r2SCAN+rVV10 predicts that MnNi10Sn [C2/m] has a formation energy of -0.1 eV per atom.
rev-vdW-DF2 predicts that HfNZr [Pmn21] has a density of states within about 0.2 eV of the Fermi level of 0.487 states/eV per atom.
r2SCAN-L gives BaInPdZn [R3m] a density of states within about 0.2 eV of the Fermi level of 0.514 states/eV per atom and a mean Fermi velocity of 4.865 10⁵ m/s.
PET-OMAD-S (machine-learned potential) gives AgAl2LiTe4 [I-4] (remark: without LO-TO splitting) a highest zone-center phonon of 332 cm⁻¹.